First-principles data

Task: estimate the r2SCAN+rVV10 result for a surface O atom (bonded to H and Al, and to Al of the adsorbate; 0.5 Å below the adsorbate-free surface's top heavy atom) beside intact adsorbed AlMeCl2 on am-Al₂O₃ with a surface OH concentration of 7.2 per nm² (adsorbed at an areal density of 0.90/nm²) (remark: one small patch, and a learned potential made the glass; the surface is metastable, as it has a lower form).
Answer: d_O-H 0.96 Å, d_O-Al 1.92 Å and O–Al bond length to the adsorbate 1.82 Å

Task: estimate the r2SCAN+rVV10 result for a surface O atom (bonded to H and Si, and to La of the adsorbate; 0.1 Å above the adsorbate-free surface's top heavy atom) beside intact adsorbed LaCp3 on α-cristobalite SiO2(101) with 4.9 single silanols per nm² (coverage 0.61 per nm²).
Answer: d_O-H 0.97 Å, d_O-Si 1.64 Å and O–La bond length to the adsorbate 2.64 Å

Task: estimate the r2SCAN+rVV10 result for a surface O atom (bonded to 2 H and Hf; donating an H bond to O; 0.2 Å above the adsorbate-free surface's top heavy atom) beside intact adsorbed Mo(CO)6 on monoclinic HfO₂(1̄11) hydroxylated to 2.3 bridged and 2.3 terminal OH groups/nm² (adsorbed at an areal density of 0.76/nm²) (remark: a bond of the surface opens).
Answer: d_O-H 0.97 Å, d_O-Hf 2.26 Å and donated H-bond length (H···O) 2.09 Å